Simulation summary

[LDA] rhombohedral Al1 H3 Rb3 Sb3 Sc2 in R3, No. 146: cell volume per atom = 27.3 Å^3/atom
[HSE06] BaBi2Al2O7 in R32: cell volume per atom = 17.8 Å^3/atom